{"formula": "monoclinic V₂WMoC₃", "sg": "Cm, no. 8", "xc": "r2SCAN meta-GGA", "states at the Fermi level per eV per atom of its element (V 3d)": 0.95, "states at the Fermi level per eV per atom of its element (W 5d)": 0.53, "states at the Fermi level per eV per atom of its element (Mo 4d)": 0.74, "states at the Fermi level per eV per atom of its element (C 2p)": 0.079}
{"formula": "orthorhombic Sr₂RhCu", "sg": "Amm2, no. 38", "xc": "r2SCAN meta-GGA", "states at the Fermi level per eV per atom of its element (Sr 4d)": 0.28, "states at the Fermi level per eV per atom of its element (Rh 4d)": 0.39, "states at the Fermi level per eV per atom of its element (Cu 3d)": 0.11}
{"formula": "monoclinic Y₂AuZn₂", "sg": "C2/m, no. 12", "xc": "r2SCAN meta-GGA", "states at the Fermi level per eV per atom of its element (Y 4d)": 1.23, "states at the Fermi level per eV per atom of its element (Au 5d)": 0.073, "states at the Fermi level per eV per atom of its element (Zn 3d)": 0.012}
{"formula": "CrRhO4", "sg": "I41md", "xc": "r²SCAN+U", "states at the Fermi level per eV per atom of its element (Cr 3d)": 0.21, "states at the Fermi level per eV per atom of its element (Rh 4d)": 0.25, "states at the Fermi level per eV per atom of its element (O 2p)": 0.11}
{"formula": "Sr2Pd5In4", "sg": "Fmmm", "xc": "r2SCAN meta-GGA", "states at the Fermi level per eV per atom of its element (Sr 4d)": 0.24, "states at the Fermi level per eV per atom of its element (Pd 4d)": 0.22, "states at the Fermi level per eV per atom of its element (In 5s)": 0.051, "states at the Fermi level per eV per atom of its element (In 5p)": 0.44}
{"formula": "orthorhombic YSc₂PtGa₃Ge₂", "sg": "Amm2, no. 38", "xc": "r2SCAN meta-GGA", "states at the Fermi level per eV per atom of its element (Ge 4p)": 0.15}
{"formula": "NbFeSn2", "sg": "I4mm", "xc": "r2SCAN meta-GGA", "states at the Fermi level per eV per atom of its element (Nb 4d)": 1.10, "states at the Fermi level per eV per atom of its element (Fe 3d)": 0.43, "states at the Fermi level per eV per atom of its element (Sn 5s)": 0.087, "states at the Fermi level per eV per atom of its element (Sn 5p)": 0.18}
{"formula": "monoclinic La₂W₂C₃", "sg": "P2₁/c, no. 14", "xc": "r2SCAN meta-GGA", "states at the Fermi level per eV per atom of its element (La 5d)": 0.40, "states at the Fermi level per eV per atom of its element (La 4f)": 0.099, "states at the Fermi level per eV per atom of its element (W 5d)": 0.60, "states at the Fermi level per eV per atom of its element (C 2p)": 0.12}
{"formula": "rhombohedral Zr₃NbTe₈", "sg": "R3̄m, no. 166", "xc": "r²SCAN+rVV10", "states at the Fermi level per eV per atom of its element (Zr 4d)": 0.50, "states at the Fermi level per eV per atom of its element (Nb 4d)": 1.50, "states at the Fermi level per eV per atom of its element (Te 5s)": 0.007, "states at the Fermi level per eV per atom of its element (Te 5p)": 0.16}
{"formula": "tetragonal Fe₅CoPt₂", "sg": "I4/mmm, no. 139", "xc": "r2SCAN meta-GGA", "states at the Fermi level per eV per atom of its element (Fe 3d)": 0.61, "states at the Fermi level per eV per atom of its element (Co 3d)": 0.27, "states at the Fermi level per eV per atom of its element (Pt 5d)": 0.26}
{"formula": "TiFe6Al5", "sg": "C2/m", "xc": "r2SCAN meta-GGA", "states at the Fermi level per eV per atom of its element (Ti 3d)": 0.33, "states at the Fermi level per eV per atom of its element (Fe 3d)": 0.82, "states at the Fermi level per eV per atom of its element (Al 3p)": 0.13}
{"formula": "tetragonal Hf₇Bi", "sg": "I4/mmm, no. 139", "xc": "r2SCAN meta-GGA", "states at the Fermi level per eV per atom of its element (Hf 5d)": 0.89, "states at the Fermi level per eV per atom of its element (Bi 6s)": 0.039, "states at the Fermi level per eV per atom of its element (Bi 6p)": 0.094}
{"formula": "Zr4SnSe8", "sg": "R-3m", "xc": "r²SCAN+rVV10", "states at the Fermi level per eV per atom of its element (Zr 4d)": 0.96, "states at the Fermi level per eV per atom of its element (Sn 5s)": 0.034, "states at the Fermi level per eV per atom of its element (Sn 5p)": 0.058, "states at the Fermi level per eV per atom of its element (Se 4p)": 0.11}
{"formula": "Sr3Ag2Ga7", "sg": "R-3m", "xc": "r2SCAN meta-GGA", "states at the Fermi level per eV per atom of its element (Sr 4d)": 0.39, "states at the Fermi level per eV per atom of its element (Ag 4d)": 0.049, "states at the Fermi level per eV per atom of its element (Ga 4s)": 0.060, "states at the Fermi level per eV per atom of its element (Ga 4p)": 0.34}
{"formula": "orthorhombic MgPd₂Sn₂", "sg": "Pmmn, no. 59", "xc": "r2SCAN meta-GGA", "states at the Fermi level per eV per atom of its element (Pd 4d)": 0.17, "states at the Fermi level per eV per atom of its element (Sn 5s)": 0.060, "states at the Fermi level per eV per atom of its element (Sn 5p)": 0.38}
{"formula": "cubic PuPt₂", "sg": "Fd3̄m, no. 227", "xc": "r2SCAN meta-GGA", "states at the Fermi level per eV per atom of its element (Pu 6d)": 0.33, "states at the Fermi level per eV per atom of its element (Pu 5f)": 1.50, "states at the Fermi level per eV per atom of its element (Pt 5d)": 0.29}
{"formula": "rhombohedral Sc₂InN", "sg": "R3̄m, no. 166", "xc": "r2SCAN meta-GGA", "states at the Fermi level per eV per atom of its element (Sc 3d)": 0.80, "states at the Fermi level per eV per atom of its element (In 5s)": 0.037, "states at the Fermi level per eV per atom of its element (In 5p)": 0.28, "states at the Fermi level per eV per atom of its element (N 2p)": 0.036}
{"formula": "triclinic La₄Pd₇Au", "sg": "P1̄, no. 2", "xc": "r2SCAN meta-GGA", "states at the Fermi level per eV per atom of its element (La 5d)": 0.63, "states at the Fermi level per eV per atom of its element (La 4f)": 0.048, "states at the Fermi level per eV per atom of its element (Pd 4d)": 0.15, "states at the Fermi level per eV per atom of its element (Au 5d)": 0.052}
{"formula": "hexagonal ScAuGa", "sg": "P6̄2m, no. 189", "xc": "r2SCAN meta-GGA", "states at the Fermi level per eV per atom of its element (Sc 3d)": 0.35, "states at the Fermi level per eV per atom of its element (Au 5d)": 0.047, "states at the Fermi level per eV per atom of its element (Ga 4s)": 0.022, "states at the Fermi level per eV per atom of its element (Ga 4p)": 0.14}
{"formula": "SrAu6Zn3", "sg": "P21/c", "xc": "r2SCAN meta-GGA", "states at the Fermi level per eV per atom of its element (Sr 4d)": 0.46, "states at the Fermi level per eV per atom of its element (Au 5d)": 0.064, "states at the Fermi level per eV per atom of its element (Zn 3d)": 0.006}
{"formula": "monoclinic Sr₂GaSnN", "sg": "P2₁/m, no. 11", "xc": "r²SCAN+rVV10", "states at the Fermi level per eV per atom of its element (Sr 4d)": 0.058, "states at the Fermi level per eV per atom of its element (Ga 4s)": 0.003, "states at the Fermi level per eV per atom of its element (Ga 4p)": 0.085, "states at the Fermi level per eV per atom of its element (Sn 5s)": 0.00, "states at the Fermi level per eV per atom of its element (Sn 5p)": 0.036, "states at the Fermi level per eV per atom of its element (N 2p)": 0.025}
{"formula": "LaYGe2", "sg": "Pmc21", "xc": "r2SCAN meta-GGA", "states at the Fermi level per eV per atom of its element (La 5d)": 0.73, "states at the Fermi level per eV per atom of its element (La 4f)": 0.074, "states at the Fermi level per eV per atom of its element (Y 4d)": 0.77, "states at the Fermi level per eV per atom of its element (Ge 4s)": 0.024, "states at the Fermi level per eV per atom of its element (Ge 4p)": 0.20}
{"formula": "rhombohedral Ti₈C₃O₃N", "sg": "R3̄m, no. 166", "xc": "r2SCAN meta-GGA", "states at the Fermi level per eV per atom of its element (Ti 3d)": 0.80, "states at the Fermi level per eV per atom of its element (C 2p)": 0.055, "states at the Fermi level per eV per atom of its element (O 2p)": 0.083, "states at the Fermi level per eV per atom of its element (N 2p)": 0.075}
{"formula": "monoclinic Ba₂Sr₂Pd₃", "sg": "C2/m, no. 12", "xc": "r2SCAN meta-GGA", "states at the Fermi level per eV per atom of its element (Ba 5d)": 0.38, "states at the Fermi level per eV per atom of its element (Sr 4d)": 0.35, "states at the Fermi level per eV per atom of its element (Pd 4d)": 0.052}